| Crystal | Space group | Functional | EFG V<sub>zz</sub> (Ba) [×10²¹ V/m²] | Ba-site field-gradient asymmetry parameter | Ba quadrupolar coupling magnitude [MHz] | Highest NQR transition frequency for Ba [MHz] | EFG V<sub>zz</sub> (Ni) [×10²¹ V/m²] | Ni-site field-gradient asymmetry parameter |
|---|---|---|---|---|---|---|---|---|
| tetragonal BaNiSi (barium nickel silicide) | P4/nmm | r2SCAN+rVV10 | -10.2 | 0.00 | 58.1 | 29.1 | -0.51 | 0.00 |